DFT results

[HSE06] C-on-Si substitution near the interface of a nitrided SiO2 layer on 4H-SiC(11-20), 4H-SiC side, 0.9 Å from interface no. 1 (remark: one site in one model; this method missed its lab check): thermodynamic charge-state transition energy (+1/0) measured from the valence band top of 4H-SiC = 0.01 eV